{"formula": "La3RhAl", "sg": "C2/m", "xc": "r2SCAN", "C46 [GPa]": 6.9}
{"formula": "RbSbO2", "sg": "C2/c", "xc": "r2SCAN", "average Rb Bader charge [e]": 0.85, "average Sb Bader charge [e]": 1.81, "average O Bader charge [e]": -1.33}
{"formula": "USnCl6", "sg": "P-31c", "xc": "HSE06", "theoretical direct band gap [eV]": 2.76}
{"formula": "Li2Ag2TiS4", "sg": "I-42m", "xc": "r2SCAN", "energy spacing of the two uppermost valence bands [eV]": 0.55}
{"formula": "YCo5P3", "sg": "Cmcm", "xc": "r2SCAN", "avg. Bader vol. (Y) [Å3]": 14.7, "avg. Bader vol. (Co) [Å3]": 10.8, "avg. Bader vol. (P) [Å3]": 14.8}
{"formula": "Mg2Pd5Au2", "sg": "C2/m", "xc": "r2SCAN", "Pd-4d N(EF) per eV per Pd atom": 0.42, "Au-5d N(EF) per eV per Au atom": 0.087}
{"formula": "Mg5Zn2In", "sg": "I4/mcm", "xc": "r2SCAN", "mean atomic volume [Å³ per atom]": 20.7}
{"formula": "CsBrF4 (cesium tetrafluoridobromate(III))", "sg": "Immm", "xc": "r2SCAN", "compression modulus [GPa]": 19}